According to PET-OMat-S (machine-learned potential), Mg₂PdGa₃ (space group P6₃/mmc) has a ΔEf of -0.35 eV/atom.
According to r2SCAN+SOC, TaRuRh₂ (space group Cmcm) has a D(E) averaged from about 0.4 eV below to about 0.4 eV above EF of 0.767 states/eV per atom.
At the r2SCAN+SOC level, In-site Tl (TlIn) in Ir₅InAl₄ (space group P4/mmm) (1 out of 4) (remark: doubtful: it includes the strain energy of another functional's geometry) shows a substitution energy of 1.44 eV.
According to HSE06 hybrid DFT, Zr-site Fe (FeZr) in ZrS (space group P4/nmm) (1 out of 16) (remark: doubtful: the cells may differ in a second way, such as a distortion that only some of them made, so their differences needn't come from the stated change) has a substitution energy of 1.66 eV.